Compound  Case  Functional  Si-O distance (bond to the leaving group) [Å]
Int2 of Si-O bond breaking in SiF3-OSiH3 by F⁻ in aqueous solution (cluster model of SiO2)  2 further explicit waters, etchant at 1 mol/L, associative path; at this point: adduct  B3LYP-D4/C-PCM  1.739